crystal & space group & theory & remark & energy of mixing ΔE_mix (reference states: ScO₂ and ScS₂, both in space group C2/m) [meV per atom] \\
\hline
OSSc & Cm & HSE & doubtful: it includes the strain energy of another functional's geometry & 104.4 \\